Computed values

| crystal | space group | system | theory | remark | result |
|---|---|---|---|---|---|
| hydroxylated α-Al2O3(0001) (15.3 bridging OH/nm²) | - | C atom (bonded to 3 H and N; one of 8 alike) of intact adsorbed Zr(NMe2)4, coverage = 0.73/nm2 | r2SCAN on r2SCAN+rVV10 geometries | - | ground-state Bader charge of C 0.34 e; Bader charge of C with the core hole (hole charge included) -0.77 e; increase in the adsorbate's Bader electron population with the core hole (an overestimate of the charge transfer) 0.09; spread of the C 1s initial-state shifts across like atoms (highest minus lowest) 0.56 eV |
| 4H-silicon carbide | - | Be incorporated on the C sublattice, at the k site of C, total magnetic moment 3 μ_B for q = +1 and 2 μ_B for q = 0 | DD-r2SCAN | one charge is never the lowest (negative U); the same atoms are lower as another defect; the spin is unsure; such barriers missed their lab check, and real ones can be far lower | Marcus activation energy for electron capture by the defect in charge state +1 1.67 eV; hole capture barrier from Marcus theory (initial charge state 0) 0.32 eV |
| a free-standing (001) film of 6 cation layers cut from anatase (I41/amd) TiO2 | - | 2×2 cell, with 8 H2O taken up on each face per 57 Å² cell | r2SCAN+rVV10 | not checked against measurements; these methods wrongly put other TiO2 phases below rutile | energy with respect to bulk rutile (P42/mnm) and gas-phase H2O at 0 K -285.1 meV per cation; energy of the bulk counterpart above bulk rutile (P42/mnm) -4.3 meV per cation |
| α-quartz SiO2 | P3221 | B on Si's site next to P on Si's site, charge +1, C1 symmetry, local vibrational mode: the 2nd highest of 2, in a phonon gap | PBEsol at r2SCAN's lattice | its lab check passed, but had no case like this | ν_harm 989 cm^-1 |
| amorphous In-Ga-Zn oxide (In:Ga:Zn = 4:1:1) | - | Ga atom (bonded to 4 O; 3.74 Å from the defect) at interstitial H (charge +1; as a hydroxyl; nearest metals Zn at 2.3 Å, In at 2.6 Å, Ga at 2.7 Å, In at 2.7 Å and In at 2.9 Å) | r2SCAN | such values missed their lab check; a learned potential made the glass; includes a lasting rearrangement of the glass | ⁷¹Ga quadrupole coupling C_Q (eQV_zz/h) -12.8 MHz; quadrupole asymmetry parameter η 0.63 |
| Al3V | I4/mmm | V on Al's site, the 4d Al site, D022 structure | PBEsol + defect scattering theory | not checked against measurements; only the initial slope, as a whole at.% may add far less; may not be converged with the cell's size; it's magnetic in only some functionals | Tr(Δρ_0)/(3c) (c → 0) 92.1 μΩ cm per at.% |
| B19 MoPt | - | r2SCAN-relaxed structure, b < a < c | LAK + Boltzmann transport with a constant mean free path | not checked against measurements | transverse orbital magnetoresistance Δρ/ρ at Bλ = 100 T nm (averaged over three axes) 0.79 %; transverse orbital magnetoresistance Δρ/ρ at Bλ = 1000 T nm (averaged over three axes) 24 %; orbital magnetoresistance with field parallel to current (average of three axes, B times mean free path = 100 T nm) 0.24 %; orbital magnetoresistance with field parallel to current (average of three axes, B times mean free path = 1000 T nm) 5.5 % |
| slab model of the monoclinic HfO2 (101) surface (P21/c, free-standing, 5 cation layers) | - | no adsorbates | r2SCAN+rVV10 | not checked against measurements; the k-mesh can miss a band edge | electron affinity (EA) from the bulk conduction band minimum, higher-vacuum-level face 2.85 eV; E_ea relative to the bulk conduction-band edge (face with the lower vacuum energy) 2.13 eV |
| amorphous In-Ga-Zn-O (In:Ga:Zn = 1:3:6) | - | Zn atom (bonded to 5 O; 2.93 Å from the defect) at interstitial H (charge -1; as a hydroxyl; nearest metals Zn at 2.3 Å, Zn at 2.4 Å, Ga at 2.4 Å, Zn at 2.7 Å and Zn at 2.9 Å) | HSE06 on r2SCAN geometries | such values missed their lab check; a learned potential made the glass; metals trap two of the electrons, and in HSE06 such forms are almost never as stable as charge +1 | C_Q (e²qQ/h) of ⁶⁷Zn 22.6 MHz |
| gas-phase reaction Mo(N(CH3)2)4 → Mo(N(CH3)2)3 + N(CH3)2 | - | - | ωB97M(2)//PBE0-D3(BJ) | not checked against measurements | molar reaction enthalpy at 298 K 315.9 kJ/mol |
| gaseous BH2(NCO)⁺ | - | doublet, cation of: (isocyanato)borane | ωB97X-D3(BJ) | - | B–H distance (center to ligand) 1.218 angstrom; distance between the boron and nitrogen atoms 1.353 angstrom; θ(H–B–H) 116 deg; angle between the B–H and B–N bonds 122 deg |
| reaction Ru(C2H5)Cp(CO)2* → Ru(C2H5)(CO)2* + (Cp)* on Ru(0001) | - | - | rev-vdW-DF2 | DFT didn't follow the whole path | d_TS(Ru-C), breaking bond 2.19 angstrom; ν_imag of the transition state (magnitude, slab frozen) 50 cm^-1; Bader charge on the adsorbate in the transition state (net) -0.88 e; zero-point energy contribution to the forward activation barrier -0.10 eV |
| solid Hf(C5Me5)(C9H13N2)(Me)2 (C9H13N2 has SMILES CC(C)(C)N=Cc1ccc[n-]1) | - | molecular crystal, space group P21/c, 4 formula units per primitive cell | rev-vdW-DF2 | - | density ρ 1.642 g/cm³; unique-axis lattice constant 8.310 angstrom |
| the reaction Ir(C2H4)* → Ir* + C2H4* on Si-terminated IrSi(011) (axes b < a < c) | - | - | rev-vdW-DF2 | - | d_TS(Ir-C), breaking bond 3.49 angstrom; ν_imag of the transition state (magnitude, slab frozen) 18 cm^-1; Bader charge on the adsorbate in the transition state (net) -1.05 e; zero-point energy contribution to the forward activation barrier -0.04 eV |
| wurtzite zinc oxide | - | Zr incorporated on the Zn sublattice, charge state +2 | PBEsol | - | d(Zr–O) for the 3 closest O atoms 1.98 angstrom; Zr–O bond-stretching stiffness for each of the 3 O atoms closest to Zr 15.3 eV/Å²; d(Zr–O) for the 4th nearest O atom 1.99 angstrom; spring constant along the line from zirconium to the 4th closest oxygen atom 14.3 eV/Å² |
| amorphous In-Ga-Zn oxide (In:Ga:Zn = 2:2:1) | - | O atom (bonded to 1 In, 1 Ga and 1 Zn; 2.69 Å from the defect) at interstitial H (charge -1; as H on metal; nearest metals Ga at 1.8 Å, In at 1.9 Å, Ga at 2.8 Å, In at 3.1 Å and In at 3.3 Å) | r2SCAN | such values missed their lab check; a learned potential made the glass; usually not the lowest form at this charge | NQCC C_Q for ¹⁷O 5.36 MHz; quadrupole asymmetry parameter η 0.25 |
| 3R-stacked bilayer MoS2 (AbA BcB) | - | compressed along the stacking direction at 8 GPa, stacking written bottom first, anions in caps | LDA | not checked against measurements | valence-band maximum (VBM) vs. vacuum above the slab -5.145 eV; E_CBM w.r.t. the vacuum above the top surface -4.542 eV |
| gas-phase formation of NbHCl4 and SiHCl3 from NbCl5 and SiH2Cl2 via ligand exchange | - | - | ωB97X-D3(BJ) | - | new Nb–H bond length in the first product 1.70 angstrom; BO_Mayer(Nb–H) of the new bond in product 1 0.95; Hirshfeld charge q(Nb) in the first product 0.70 e; length of the newly formed Si–Cl bond in the second product 2.03 angstrom; Mayer bond order of the new Si-Cl bond in the second product 1.22; q_Hirshfeld(Si) in product 2 0.35 e |
| bcc molybdenum | - | Cu–vacancy pair moving on the Mo sublattice, path: the lowest for long-range travel | RPBE | the same calculation in PBEsol missed its lab check | pressure derivative of the migration barrier, dE_m/dP -0.3 Å³; rate of change of the diffusion barrier with equibiaxial tensile strain in the (110) plane, lowest value over orientations -40 meV/%; highest slope of migration energy vs. tensile biaxial strain in the (110) plane among hop orientations 42 meV/%; lower limit over orientations of the slope of hopping barrier versus tensile strain, uniaxial loading along [100] -15 meV/%; (∂E_m/∂ε)_max over orientations, uniaxial stress along [100], tension positive 11 meV/% |
| beta-Ga2O3 | C2/m | N on O's site next to N on O's site, in its lowest form at each charge | HSE06 | not checked against measurements | hydrostatic strain-induced shift in formation energy for charge state q = 0 at ΔV/V = -1.5% 44 meV; hydrostatic strain-induced shift in formation energy for charge state q = 0 at ΔV/V = +1.5% -39 meV; change in defect formation energy at -2% biaxial strain in the (001) plane for charge state 0 418 meV; change in defect formation energy at +2% biaxial strain in the (001) plane for charge state 0 -351 meV; ΔE^f (q = 0, σ ∥ [100], ε = -1%) 91 meV; ΔE^f (q = 0, σ ∥ [100], ε = +1%) -82 meV |
| indium gallium zinc oxide | #160 | N incorporated on the O sublattice, Wyckoff 3a site with 3 Ga neighbours, mean distance 1.91 Å, chemical potentials set to the elemental phases | r2SCAN with HSE06 band edges | not checked against measurements | defect formation energy at mid-gap 4.21 eV; preferred defect charge q with the electron chemical potential at mid-gap 0.00 e |
| rhombohedral BTO | - | C in an interstitial position, optimal growth conditions for doping, C at 0 eV on a chemical-potential scale where the pure element is 0 | r2SCAN with HSE06 band edges | a lower state may be missing; not checked against measurements | defect formation energy of the +4 charge state for E_F at the valence band edge -6.05 eV; defect formation energy of the +3 charge state for E_F at the valence band edge -3.27 eV; defect formation energy of the +2 charge state for E_F at the valence band edge -0.82 eV; defect formation energy of the +1 charge state for E_F at the valence band edge 2.85 eV; defect formation energy of the 0 charge state for E_F at the valence band edge 5.38 eV; defect formation energy of the -1 charge state for E_F at the valence band edge 8.44 eV |
| aluminum | #225 | impurity-diffusion jump of one germanium atom into a neighboring aluminum vacancy, jump vector (0, 0.5, 0.5) in fractional coordinates, jump length 2.83 Å | RPBE | not checked against measurements | migration barrier 0.37 eV |
| reaction SiCH3* → CH3* + Si* on Si-terminated PtSi(011) (axes b < a < c) | - | - | r2SCAN+rVV10//rev-vdW-DF2 | the same calculation in rev-vdW-DF2 missed its lab check | activation energy from the adsorbed reactant 1.53 eV |
| orthorhombic Pca2_1 HfO2 with La and Al on 6.25% and 6.25% of the cation sites and compensating V_O on 3.12% of the O sites | - | fully relaxed, single Hf28La2Al2O62 SQS | HSE06 | not checked against measurements; the polar phase is strongly distorted | mean optical dielectric constant 4.28 |
| zinc-blende GeSi | - | Ta incorporated on the Si sublattice, ordered supercell, defect charge +1, Ta displaced from the lattice site, akin to a vacancy–interstitial complex, defect density 1e20 cm^-3, excluding scattering by free carriers | r2SCAN + T-matrix and Boltzmann transport | this method missed its lab check on dopants that give free carriers; the real, disordered material conducts heat much less well | phonon thermal conductivity at 300 K with the defect's mass mismatch but unchanged force constants 43.1 W/(m·K); lattice thermal conductivity at 300 K with defect scattering from force-constant changes only 38.6 W/(m·K) |
| solid W(C6H6)2 | - | molecular crystal, space group Pa-3, 4 formula units per primitive cell, hypothetical packing copied from the Cr analogue | rev-vdW-DF2 | the crystal wasn't fully relaxed | density ρ 2.550 g/cm³; lattice constant 9.604 Å; lowest zone-center optical phonon frequency 35 cm^-1 |
| AlH2(CH3) on the Al-terminated (100) surface of RuAl | - | - | optB88-vdW//rev-vdW-DF2 | the same calculation in rev-vdW-DF2 missed its lab check | adsorption energy E_ads (negative = bound) -2.39 eV; E_f [reference phases: Al(s), CH4(g), H2(g)] -0.98 eV |
| Mg-doped wurtzite ZnO with Mg on 25% of cation sites | - | zero stress, one Zn36Mg12O48 SQS supercell, coherent switching path through the planar layered-hexagonal structure | PBEsol | not checked against measurements | barrier height for polarization switching 74.2 meV per formula unit; energy of the polarization-reversed state with respect to the starting state, for a fixed dopant arrangement 0.0 meV per formula unit |
| the gas-phase dissociative electron attachment e⁻ + SnCl → Sn + Cl⁻ | - | - | PBE0-D3(BJ)//ωB97X-D3(BJ) | not checked against measurements; an atom's spin-orbit lowering may be too small | thermodynamic threshold energy at 0 K 0.37 eV |
| gas-phase reaction BCl3(CO) → BCl3 + CO | - | - | ωB97M(2)//PBE0-D3(BJ) | this method missed its lab check | bond dissociation enthalpy, ΔH_298 -18.4 kJ/mol |
| Yb-doped wurtzite AlN with Yb on 4.17% of cation sites | - | fully relaxed, single Al46Yb2N48 SQS | r2SCAN | - | κ_⊥ (static, perpendicular to c, fixed strain) 8.02; static relative permittivity ε_r along c at constant strain 9.53 |